Calculated properties

rhombohedral Sc2Rh4ZnSn (10-10) in R-3m, 3.8-Å-thick slab by r²SCAN+rVV10 -> density of electronic states g(E) within roughly 0.2 eV on either side of the Fermi level 0.430 states/eV per atom